Calculated properties

compound & symmetry & method & atomic volume [Å³ per atom] \\
\hline
monoclinic ordered In$_{0.2}$Al$_{0.8}$P & C2 & r2SCANh & 21.4 \\